DFT results

compound & symmetry & theory & electron effective mass [m0] \\
\hline
LiAgIn4Se6I2 & P1 & r²SCAN & 0.20 \\
K2NaH3Cl6 & C2/m & GGA-PBEsol & 0.48 \\